First-principles data

| Compound | Space group | Method | Remark | Energy of mixing from Sr2NbTiO6 and Ca2NbTiO6 in the P4/mmm structure [meV/atom] |
|---|---|---|---|---|
| TiNbCaSrO6 | Pmmm | PBEsol | doubtful: the cell and its end members may not have kept one structure | 1.042 |